ordered W0.5Mo0.5Co (Cmmm) by WC -> electronic DOS in a window of about ±0.2 eV centered on the Fermi energy 0.648 states/eV per atom
TiWCoCu (Pmmm), +1% uniaxial strain along [001] by HISS -> electronic DOS in a window of about ±0.2 eV centered on the Fermi energy 0.567 states/eV per atom, ⟨v_F⟩ 4.709 10⁵ m/s, strain energy 0.273 meV/atom, σ_uniaxial (tensile > 0) 1.264 GPa
Pt6InSi (P4/mmm) by PBEsol -> electronic DOS in a window of about ±0.2 eV centered on the Fermi energy 0.499 states/eV per atom, G_H 68.54 GPa, E_Hill 188.0 GPa, elastic stiffness coefficient c11 300.5 GPa, elastic stiffness coefficient c12 231.6 GPa, elastic stiffness coefficient c13 198.8 GPa
Sr2CaAg (P4mm) by HSE06 -> electronic DOS in a window of about ±0.2 eV centered on the Fermi energy 0.862 states/eV per atom
HfTaN (P3m1) by PBEsol -> electronic DOS in a window of about ±0.2 eV centered on the Fermi energy 0.226 states/eV per atom, ⟨v_F⟩ 4.592 10⁵ m/s, G_H 130.9 GPa, E_Hill 332.9 GPa, elastic stiffness coefficient c11 432.6 GPa, elastic stiffness coefficient c12 152.9 GPa
Sr2NaLaIr (P4/mmm), at the lattice parameters of Sr2CaLaIr by HSE06 -> electronic DOS in a window of about ±0.2 eV centered on the Fermi energy 0.506 states/eV per atom
TaNbP2 (Pmm2), -1.5% biaxial strain in the (010) plane by optPBE-vdW -> electronic DOS in a window of about ±0.2 eV centered on the Fermi energy 0.114 states/eV per atom, strain energy 7.478 meV/atom, average in-plane stress (tensile positive) -4.863 GPa
Au5Sn (R32), at 15 GPa by PBEsol -> electronic DOS in a window of about ±0.2 eV centered on the Fermi energy 0.246 states/eV per atom
CaLa2Zn (P4/mmm), +1.6% biaxial strain in the (100) plane by PBEsol -> electronic DOS in a window of about ±0.2 eV centered on the Fermi energy 1.171 states/eV per atom, ⟨v_F⟩ 2.425 10⁵ m/s, strain energy 2.092 meV/atom, average in-plane stress (tensile positive) 0.615 GPa
RuB2-type OsB2, ε_biax = -1% in the (001) plane by PBEsol -> electronic DOS in a window of about ±0.2 eV centered on the Fermi energy 0.200 states/eV per atom, Drude plasma energy ħω_p averaged over directions 4.747 eV, ⟨ρλ⟩ (orientational average) 14.31 10⁻¹⁶ Ω m², strain energy 3.999 meV/atom, average in-plane stress (tensile positive) -7.317 GPa
MgAgPtZn (F-43m) by HSE06 -> electronic DOS in a window of about ±0.2 eV centered on the Fermi energy 0.265 states/eV per atom, ⟨v_F⟩ 12.50 10⁵ m/s
W2B (I4/mcm) by r2SCAN -> electronic DOS in a window of about ±0.2 eV centered on the Fermi energy 0.535 states/eV per atom
TiSnS2Te2 (P3m1) by LDA+SOC -> electronic DOS in a window of about ±0.2 eV centered on the Fermi energy 0.394 states/eV per atom
YPd2Al (P63/mmc), applied [11-20]–[1-100] shear of +1.12% by r2SCAN -> electronic DOS in a window of about ±0.2 eV centered on the Fermi energy 0.547 states/eV per atom, strain energy 0.243 meV/atom, stress in shear 0.374 GPa
HfRuIrGa (F-43m) by rSCAN -> electronic DOS in a window of about ±0.2 eV centered on the Fermi energy 0.079 states/eV per atom
Mg2CuIn (Cmmm) by LDA -> electronic DOS in a window of about ±0.2 eV centered on the Fermi energy 0.292 states/eV per atom, ⟨v_F⟩ 10.09 10⁵ m/s
Cu3AsSe4 (P-43m), under 1.5 GPa by HSE06 -> electronic DOS in a window of about ±0.2 eV centered on the Fermi energy 0.142 states/eV per atom
ordered Mg3Al0.5Ga0.5 (P4/mmm), at the lattice parameters of Mg6AlSn by LAK -> electronic DOS in a window of about ±0.2 eV centered on the Fermi energy 0.397 states/eV per atom
NbPdAl (I4mm), at the lattice parameters of NbPdGa by r2SCAN -> electronic DOS in a window of about ±0.2 eV centered on the Fermi energy 0.332 states/eV per atom, ⟨v_F⟩ 5.304 10⁵ m/s, Drude plasma energy ħω_p averaged over directions 4.291 eV, ab-plane unscreened plasma frequency 4.557 eV, Drude plasma energy ħω_p along the c axis 3.702 eV, ⟨ρλ⟩ (orientational average) 16.20 10⁻¹⁶ Ω m²
LaY3 (P-6m2), at the lattice parameters of LaSc3 by HSEsol (remark: doubtful: the k-mesh, or the interpolation on it, may be too coarse) -> electronic DOS in a window of about ±0.2 eV centered on the Fermi energy 1.290 states/eV per atom, ⟨v_F⟩ 2.618 10⁵ m/s
Pt2Al3 (P-3m1) by r2SCAN -> electronic DOS in a window of about ±0.2 eV centered on the Fermi energy 0.164 states/eV per atom, G_H 86.59 GPa, E_Hill 222.2 GPa, elastic stiffness coefficient c11 274.3 GPa, elastic stiffness coefficient c12 117.2 GPa, elastic stiffness coefficient c13 109.0 GPa
MnCu8 (I4/mmm) by HSE06 (remark: not the ground state) -> electronic DOS in a window of about ±0.2 eV centered on the Fermi energy 0.258 states/eV per atom, spin polarisation near the Fermi level -6.38 %, maximum site-projected spin moment 4.390 μB
PtCu2Sn2 (P-6m2) by MS2 -> electronic DOS in a window of about ±0.2 eV centered on the Fermi energy 0.283 states/eV per atom
Pd2Ag2Al (I4/mmm), applied [100]–[001] shear of +3% by HSE06 -> electronic DOS in a window of about ±0.2 eV centered on the Fermi energy 0.216 states/eV per atom, strain energy 2.547 meV/atom, stress in shear 1.729 GPa